Computed values

## C₆H₁₄N₂ (P2₁/c, no. 14)
r2SCAN+rVV10 results
nitrogen electric field gradient (V_zz): -10.8 ×10²¹ V/m²
asymmetry parameter η of the N EFG tensor: 0.02
magnitude of e²qQ/h at the N site: 5.34 MHz
highest nuclear quadrupole resonance frequency of nitrogen: 4.03 MHz

## Zr₄NbFe₅ (P4/mmm, no. 123)
r2SCAN meta-GGA results
niobium electric field gradient (V_zz): -2.44 ×10²¹ V/m²
asymmetry parameter η of the Nb EFG tensor: 0.48
magnitude of e²qQ/h at the Nb site: 18.9 MHz
highest nuclear quadrupole resonance frequency of niobium: 3.08 MHz

## NiPd4Al5 (P4/mmm)
r2SCAN meta-GGA results
nickel electric field gradient (V_zz): -0.63 ×10²¹ V/m²
asymmetry parameter η of the Ni EFG tensor: 0.00
magnitude of e²qQ/h at the Ni site: 2.45 MHz
highest nuclear quadrupole resonance frequency of nickel: 1.23 MHz

## YAg₂Sn₂ (P4/nmm, no. 129)
r2SCAN meta-GGA results
yttrium electric field gradient (V_zz): 5.04 ×10²¹ V/m²
asymmetry parameter η of the Y EFG tensor: 0.00

## Cs₂K₂HgBi₂ (R-3m, no. 166)
r2SCAN+rVV10 results
cesium electric field gradient (V_zz): 8.21 ×10²¹ V/m²
asymmetry parameter η of the Cs EFG tensor: 0.00
magnitude of e²qQ/h at the Cs site: 0.681 MHz
highest nuclear quadrupole resonance frequency of cesium: 0.146 MHz
potassium electric field gradient (V_zz): 0.83 ×10²¹ V/m²
asymmetry parameter η of the K EFG tensor: 0.00

## CsVO₂(NO₃)₂ (P2₁2₁2₁, no. 19)
r2SCAN meta-GGA results
cesium electric field gradient (V_zz): -4.47 ×10²¹ V/m²
asymmetry parameter η of the Cs EFG tensor: 0.61
magnitude of e²qQ/h at the Cs site: 0.370 MHz
highest nuclear quadrupole resonance frequency of cesium: 0.076 MHz
vanadium electric field gradient (V_zz): 7.74 ×10²¹ V/m²
asymmetry parameter η of the V EFG tensor: 0.73

## C₁₂H₉AgN₄O₃ (P-1, no. 2)
r2SCAN+rVV10 results
silver electric field gradient (V_zz): -20.9 ×10²¹ V/m²
asymmetry parameter η of the Ag EFG tensor: 0.12

## LuNiGe₂ (Immm, no. 71)
r2SCAN meta-GGA results
nickel electric field gradient (V_zz): 2.07 ×10²¹ V/m²
asymmetry parameter η of the Ni EFG tensor: 0.67
magnitude of e²qQ/h at the Ni site: 8.11 MHz
highest nuclear quadrupole resonance frequency of nickel: 4.35 MHz

## Ba₂Ni₂CuN₂ (Cmce, no. 64)
r2SCAN meta-GGA results
nitrogen electric field gradient (V_zz): -1.97 ×10²¹ V/m²
asymmetry parameter η of the N EFG tensor: 0.96
magnitude of e²qQ/h at the N site: 0.972 MHz
highest nuclear quadrupole resonance frequency of nitrogen: 0.963 MHz

## HfPdCu₄ (F-43m, no. 216)
r2SCAN meta-GGA results
hafnium electric field gradient (V_zz): 0.00 ×10²¹ V/m²
palladium electric field gradient (V_zz): 0.00 ×10²¹ V/m²
copper electric field gradient (V_zz): -2.68 ×10²¹ V/m²
asymmetry parameter η of the Cu EFG tensor: 0.00
magnitude of e²qQ/h at the Cu site: 14.3 MHz
highest nuclear quadrupole resonance frequency of copper: 7.14 MHz

## HfFeGe (Pnma, no. 62)
r2SCAN meta-GGA results
germanium electric field gradient (V_zz): 3.50 ×10²¹ V/m²
asymmetry parameter η of the Ge EFG tensor: 0.07
magnitude of e²qQ/h at the Ge site: 16.6 MHz
highest nuclear quadrupole resonance frequency of germanium: 2.76 MHz

## CuZnGe2O6 (C2/c)
r2SCAN+U results
copper electric field gradient (V_zz): 23.2 ×10²¹ V/m²
asymmetry parameter η of the Cu EFG tensor: 0.10
magnitude of e²qQ/h at the Cu site: 124 MHz
highest nuclear quadrupole resonance frequency of copper: 61.9 MHz
zinc electric field gradient (V_zz): -10.5 ×10²¹ V/m²
asymmetry parameter η of the Zn EFG tensor: 0.17

## CoRhAl₂ (P4/mmm, no. 123)
r2SCAN meta-GGA results
cobalt electric field gradient (V_zz): -0.50 ×10²¹ V/m²
asymmetry parameter η of the Co EFG tensor: 0.00
magnitude of e²qQ/h at the Co site: 5.12 MHz
highest nuclear quadrupole resonance frequency of cobalt: 1.10 MHz
rhodium electric field gradient (V_zz): 0.82 ×10²¹ V/m²
asymmetry parameter η of the Rh EFG tensor: 0.00

## AgB₂PO₆ (C2/c, no. 15)
r2SCAN+rVV10 results
silver electric field gradient (V_zz): -9.65 ×10²¹ V/m²
asymmetry parameter η of the Ag EFG tensor: 0.82
boron electric field gradient (V_zz): 2.59 ×10²¹ V/m²
asymmetry parameter η of the B EFG tensor: 0.08
magnitude of e²qQ/h at the B site: 2.54 MHz
highest nuclear quadrupole resonance frequency of boron: 1.27 MHz

## RaMn2Sb2 (I4/mmm)
r2SCAN+rVV10 results
antimony electric field gradient (V_zz): -0.84 ×10²¹ V/m²
asymmetry parameter η of the Sb EFG tensor: 0.00
magnitude of e²qQ/h at the Sb site: 11.0 MHz
highest nuclear quadrupole resonance frequency of antimony: 3.31 MHz

## C9H6BrNO (C2/c)
r2SCAN+rVV10 results
oxygen electric field gradient (V_zz): 14.7 ×10²¹ V/m²
asymmetry parameter η of the O EFG tensor: 0.50
magnitude of e²qQ/h at the O site: 9.07 MHz
highest nuclear quadrupole resonance frequency of oxygen: 2.60 MHz
nitrogen electric field gradient (V_zz): -8.23 ×10²¹ V/m²
asymmetry parameter η of the N EFG tensor: 0.15

## CaPd₄SnP₂ (P4/mmm, no. 123)
r2SCAN meta-GGA results
phosphorus electric field gradient (V_zz): 4.40 ×10²¹ V/m²
asymmetry parameter η of the P EFG tensor: 0.00

## LiGeF₃ (R-3, no. 148)
r2SCAN+rVV10 results
lithium electric field gradient (V_zz): -0.049 ×10²¹ V/m²
asymmetry parameter η of the Li EFG tensor: 0.00
magnitude of e²qQ/h at the Li site: 0.047 MHz
highest nuclear quadrupole resonance frequency of lithium: 0.024 MHz
germanium electric field gradient (V_zz): -18.0 ×10²¹ V/m²
asymmetry parameter η of the Ge EFG tensor: 0.00

## V₄SiSe₄S₄ (F-43m, no. 216)
r2SCAN meta-GGA results
selenium electric field gradient (V_zz): 27.3 ×10²¹ V/m²
asymmetry parameter η of the Se EFG tensor: 0.01
sulfur electric field gradient (V_zz): -2.96 ×10²¹ V/m²
asymmetry parameter η of the S EFG tensor: 0.13
magnitude of e²qQ/h at the S site: 4.97 MHz
highest nuclear quadrupole resonance frequency of sulfur: 2.49 MHz

## Pd3AgBi (P21/m)
r2SCAN meta-GGA results
silver electric field gradient (V_zz): 2.29 ×10²¹ V/m²
asymmetry parameter η of the Ag EFG tensor: 0.68
bismuth electric field gradient (V_zz): 10.3 ×10²¹ V/m²
asymmetry parameter η of the Bi EFG tensor: 0.59
magnitude of e²qQ/h at the Bi site: 105 MHz
highest nuclear quadrupole resonance frequency of bismuth: 17.0 MHz

## MnRuGe₄ (I4/mcm, no. 140)
r2SCAN meta-GGA results
manganese electric field gradient (V_zz): -7.59 ×10²¹ V/m²
asymmetry parameter η of the Mn EFG tensor: 0.00
magnitude of e²qQ/h at the Mn site: 60.5 MHz
highest nuclear quadrupole resonance frequency of manganese: 18.2 MHz
ruthenium electric field gradient (V_zz): -0.33 ×10²¹ V/m²
asymmetry parameter η of the Ru EFG tensor: 0.00

## ScRuB₄ (Cmmm, no. 65)
r2SCAN meta-GGA results
scandium electric field gradient (V_zz): 1.17 ×10²¹ V/m²
asymmetry parameter η of the Sc EFG tensor: 0.43
magnitude of e²qQ/h at the Sc site: 6.23 MHz
highest nuclear quadrupole resonance frequency of scandium: 1.31 MHz
ruthenium electric field gradient (V_zz): 2.62 ×10²¹ V/m²
asymmetry parameter η of the Ru EFG tensor: 0.26

## C8H8EuNO9 (P-1)
r2SCAN+rVV10 results
nitrogen electric field gradient (V_zz): 4.29 ×10²¹ V/m²
asymmetry parameter η of the N EFG tensor: 0.20
magnitude of e²qQ/h at the N site: 2.12 MHz
highest nuclear quadrupole resonance frequency of nitrogen: 1.70 MHz

## Sr₂Cu₂CoO₂S₂ (I4/mmm, no. 139)
r2SCAN meta-GGA results
oxygen electric field gradient (V_zz): 5.45 ×10²¹ V/m²
asymmetry parameter η of the O EFG tensor: 0.77
magnitude of e²qQ/h at the O site: 3.38 MHz
highest nuclear quadrupole resonance frequency of oxygen: 0.928 MHz
sulfur electric field gradient (V_zz): 0.90 ×10²¹ V/m²
asymmetry parameter η of the S EFG tensor: 0.96

## Mg₄SnSb (P4/mmm, no. 123)
r2SCAN meta-GGA results
antimony electric field gradient (V_zz): -0.70 ×10²¹ V/m²
asymmetry parameter η of the Sb EFG tensor: 0.00
magnitude of e²qQ/h at the Sb site: 9.23 MHz
highest nuclear quadrupole resonance frequency of antimony: 2.77 MHz

## Tb₂B₂C₃ (Cmmm, no. 65)
r2SCAN meta-GGA results
boron electric field gradient (V_zz): -0.11 ×10²¹ V/m²
asymmetry parameter η of the B EFG tensor: 0.56
magnitude of e²qQ/h at the B site: 0.105 MHz
highest nuclear quadrupole resonance frequency of boron: 0.055 MHz

## NbMnNi₆ (P4/mmm, no. 123)
r2SCAN meta-GGA results
niobium electric field gradient (V_zz): 0.53 ×10²¹ V/m²
asymmetry parameter η of the Nb EFG tensor: 0.00
magnitude of e²qQ/h at the Nb site: 4.10 MHz
highest nuclear quadrupole resonance frequency of niobium: 0.683 MHz
manganese electric field gradient (V_zz): 0.18 ×10²¹ V/m²
asymmetry parameter η of the Mn EFG tensor: 0.00

## Sc₇Hf (Fm-3m, no. 225)
r2SCAN meta-GGA results
hafnium electric field gradient (V_zz): 0.00 ×10²¹ V/m²

## TlLaSn2Cl8 (P-1)
r2SCAN+rVV10 results
tin electric field gradient (V_zz): -14.4 ×10²¹ V/m²
asymmetry parameter η of the Sn EFG tensor: 0.15

## InGaCl₄ (Pnma, no. 62)
r2SCAN+rVV10 results
indium electric field gradient (V_zz): -3.43 ×10²¹ V/m²
asymmetry parameter η of the In EFG tensor: 0.13
magnitude of e²qQ/h at the In site: 64.0 MHz
highest nuclear quadrupole resonance frequency of indium: 10.7 MHz
gallium electric field gradient (V_zz): -0.97 ×10²¹ V/m²
asymmetry parameter η of the Ga EFG tensor: 0.20

## NaBa₂ReN₄ (P2₁/m, no. 11)
r2SCAN meta-GGA results
sodium electric field gradient (V_zz): -0.73 ×10²¹ V/m²
asymmetry parameter η of the Na EFG tensor: 0.41
magnitude of e²qQ/h at the Na site: 1.83 MHz
highest nuclear quadrupole resonance frequency of sodium: 0.941 MHz
rhenium electric field gradient (V_zz): 5.02 ×10²¹ V/m²
asymmetry parameter η of the Re EFG tensor: 0.34

## C12H14CdCl2N2 (P21/c)
r2SCAN+rVV10 results
chlorine electric field gradient (V_zz): -6.28 ×10²¹ V/m²
asymmetry parameter η of the Cl EFG tensor: 0.13
magnitude of e²qQ/h at the Cl site: 12.4 MHz
highest nuclear quadrupole resonance frequency of chlorine: 6.22 MHz